MACE-MPA-0 (machine-learned potential) gives trigonal ordered Ge0.25Si0.75 [P3m1, no. 156] a VRH shear modulus G of 49.72 GPa, a Young's modulus (Voigt–Reuss–Hill average) of 123.9 GPa, an elastic tensor component C11 of 149.7 GPa, an elastic tensor component C12 of 55.07 GPa, an elastic tensor component C13 of 33.64 GPa and an elastic tensor component C33 of 189.5 GPa. PET-OMat-S (machine-learned potential) gives hexagonal Al2Ru3W3Si [P-6, no. 174] a VRH shear modulus G of 52.97 GPa, a Young's modulus (Voigt–Reuss–Hill average) of 146.9 GPa and a highest zone-center phonon frequency of the computed cell of 442.5 cm-1. PET-OMat-S (machine-learned potential) predicts that Mo2AsP [Pmc21] has a VRH shear modulus G of 82.40 GPa and a Young's modulus (Voigt–Reuss–Hill average) of 213.4 GPa. PET-OMat-S (machine-learned potential) predicts that monoclinic ZnCu6 [C2/m, no. 12] has a VRH shear modulus G of 42.99 GPa and a Young's modulus (Voigt–Reuss–Hill average) of 116.5 GPa. PET-OMat-S (machine-learned potential) predicts that Cs2PbCdBr2Cl4 [P4/mmm] has a VRH shear modulus G of 9.83 GPa, a Young's modulus (Voigt–Reuss–Hill average) of 25.93 GPa, an elastic tensor component C11 of 41.52 GPa, an elastic tensor component C12 of 22.27 GPa, an elastic tensor component C13 of 11.08 GPa and an elastic tensor component C33 of 43.93 GPa. r2SCAN+D4 predicts that tetragonal ordered Zn0.75Cd0.25Se [I-42m, no. 121] has a VRH shear modulus G of 16.12 GPa and a Young's modulus (Voigt–Reuss–Hill average) of 39.86 GPa. PET-MAD-S 1.6+D3(BJ) (machine-learned potential) predicts that monoclinic ordered Sn0.5Ge0.5SSe [C2/m, no. 12] has a VRH shear modulus G of 20.27 GPa, a Young's modulus (Voigt–Reuss–Hill average) of 51.70 GPa and a polycrystalline Poisson's ratio ν (Hill average) of 0.275. SevenNet-0 (machine-learned potential) gives monoclinic NiPd2IrGe2 [P21/m, no. 11] a VRH shear modulus G of 21.27 GPa, a Young's modulus (Voigt–Reuss–Hill average) of 60.81 GPa, a polycrystalline Poisson's ratio ν (Hill average) of 0.429, a longitudinal wave speed cL in a polycrystal of 3.892 km s⁻¹, a polycrystalline shear wave velocity of 1.369 km s⁻¹ and a Debye temperature from elastic constants of 188.5 K. PET-OMAD-S+D3(BJ) (machine-learned potential) predicts that hexagonal Ag3Ca3SbPAs [P-6, no. 174] has a VRH shear modulus G of 43.60 GPa, a Young's modulus (Voigt–Reuss–Hill average) of 109.4 GPa, a highest zone-center phonon frequency of the computed cell of 263.7 cm-1 and an enthalpy of mixing ΔH_mix from the P31m end members Ca3Ag3P2As and Ca3Ag3Sb2As of 9.274 meV/atom. MACE-MPA-0 (machine-learned potential) gives hexagonal Co6ZrYB4 [P6/mmm, no. 191] a VRH shear modulus G of 118.0 GPa, a Young's modulus (Voigt–Reuss–Hill average) of 300.8 GPa, an elastic tensor component C11 of 366.6 GPa, an elastic tensor component C12 of 151.5 GPa, an elastic tensor component C13 of 157.6 GPa and an elastic tensor component C33 of 339.8 GPa. MACE-MPA-0+D3(BJ) (machine-learned potential) gives monoclinic ordered Mg0.25Cd0.25Zn0.5O [Pm, no. 6] a VRH shear modulus G of 31.22 GPa, a Young's modulus (Voigt–Reuss–Hill average) of 85.96 GPa, a highest zone-center phonon frequency of the computed cell of 533.5 cm-1 and an enthalpy of mixing ΔH_mix from the Pmc21 end members MgZnO2 and CdZnO2 of 16.25 meV/atom. PET-OMat-S (machine-learned potential) gives trigonal GaIn5P6 [P3m1, no. 156] a VRH shear modulus G of 32.65 GPa, a Young's modulus (Voigt–Reuss–Hill average) of 82.87 GPa, an elastic tensor component C11 of 108.3 GPa, an elastic tensor component C12 of 38.05 GPa, an elastic tensor component C13 of 31.01 GPa and an elastic tensor component C33 of 122.0 GPa. PET-OMat-S (machine-learned potential) gives rhombohedral NiCoGe2Si2 [R-3m, no. 166] a VRH shear modulus G of 39.92 GPa, a Young's modulus (Voigt–Reuss–Hill average) of 109.4 GPa, an elastic tensor component C11 of 194.7 GPa, an elastic tensor component C12 of 109.8 GPa, an elastic tensor component C13 of 116.0 GPa and an elastic tensor component C33 of 187.1 GPa. Stillinger-Weber (force field) gives monoclinic ordered Cd0.75Zn0.25Se0.5Te0.5 [Cm, no. 8] a VRH shear modulus G of 24.91 GPa, a Young's modulus (Voigt–Reuss–Hill average) of 64.31 GPa, a polycrystalline Poisson's ratio ν (Hill average) of 0.291, a longitudinal wave speed cL in a polycrystal of 3.823 km s⁻¹, a polycrystalline shear wave velocity of 2.075 km s⁻¹ and a Debye temperature from elastic constants of 223.7 K. PET-OMat-S (machine-learned potential) gives monoclinic Pb3SnCs4I12 [Pm, no. 6] a VRH shear modulus G of 4.37 GPa, a Young's modulus (Voigt–Reuss–Hill average) of 11.32 GPa, a highest zone-center phonon frequency of the computed cell of 121.2 cm-1, an enthalpy of mixing ΔH_mix from the Pnma end members CsPbI3 and CsSnI3 of 0.121 meV/atom, a polycrystalline Poisson's ratio ν (Hill average) of 0.295 and a longitudinal wave speed cL in a polycrystal of 1.766 km s⁻¹. PET-OMAD-S (machine-learned potential) predicts that cubic In3BN4 [P-43m, no. 215] has a VRH shear modulus G of 85.62 GPa, a Young's modulus (Voigt–Reuss–Hill average) of 220.0 GPa, a highest zone-center phonon frequency of the computed cell of 685.9 cm-1 and an enthalpy of mixing ΔH_mix from the F-43m end members BN and InN of 280.7 meV/atom. PET-MAD-S 1.6 (machine-learned potential) predicts that tetragonal Sc4YN5 [I4/m, no. 87] has a VRH shear modulus G of 151.7 GPa, a Young's modulus (Voigt–Reuss–Hill average) of 355.1 GPa, an elastic tensor component C11 of 383.9 GPa, an elastic tensor component C12 of 78.03 GPa, an elastic tensor component C13 of 79.19 GPa and an elastic tensor component C33 of 375.5 GPa. PET-OMAD-S (machine-learned potential) gives RhPbBi [Ima2] a VRH shear modulus G of 27.12 GPa and a Young's modulus (Voigt–Reuss–Hill average) of 74.08 GPa. PET-OMAD-S (machine-learned potential) predicts that tetragonal ordered Si1.5Ge0.5C [I-4m2, no. 119] has a VRH shear modulus G of 77.32 GPa, a Young's modulus (Voigt–Reuss–Hill average) of 198.1 GPa, an elastic tensor component C11 of 221.9 GPa, an elastic tensor component C12 of 96.44 GPa, an elastic tensor component C13 of 119.3 GPa and an elastic tensor component C33 of 248.1 GPa. PET-OMat-S (machine-learned potential) predicts that tetragonal MnCrTe2 [P4/mmm, no. 123] has a VRH shear modulus G of 26.86 GPa, a Young's modulus (Voigt–Reuss–Hill average) of 68.63 GPa, an elastic tensor component C11 of 82.23 GPa, an elastic tensor component C12 of 47.61 GPa, an elastic tensor component C13 of 20.88 GPa and an elastic tensor component C33 of 119.9 GPa. MACE-MPA-0+D3(BJ) (machine-learned potential) gives In2TeSe [R3m] a VRH shear modulus G of 12.59 GPa, a Young's modulus (Voigt–Reuss–Hill average) of 31.77 GPa, an elastic tensor component C11 of 51.28 GPa, an elastic tensor component C12 of 18.26 GPa, an elastic tensor component C13 of 11.27 GPa and an elastic tensor component C33 of 27.76 GPa. PET-OMAD-S+D3(BJ) (machine-learned potential) predicts that trigonal In6As3SbP2 [P31m, no. 157] has a VRH shear modulus G of 24.74 GPa, a Young's modulus (Voigt–Reuss–Hill average) of 65.18 GPa, a highest zone-center phonon frequency of the computed cell of 329.5 cm-1, an enthalpy of mixing ΔH_mix from the P3m1 end members In2AsSb and In2AsP of -5.793 meV/atom, a polycrystalline Poisson's ratio ν (Hill average) of 0.317 and a Vickers hardness HV from an empirical formula of 3.736 GPa. PET-OMat-S (machine-learned potential) gives tetragonal Cr2Nb2CN [P4mm, no. 99] a VRH shear modulus G of 135.9 GPa, a Young's modulus (Voigt–Reuss–Hill average) of 345.7 GPa, an elastic tensor component C11 of 405.6 GPa, an elastic tensor component C12 of 211.0 GPa, an elastic tensor component C13 of 145.1 GPa and an elastic tensor component C33 of 458.4 GPa. GGA-PBE gives InGaAlAs3 [Imm2] a VRH shear modulus G of 34.03 GPa and a Young's modulus (Voigt–Reuss–Hill average) of 85.45 GPa.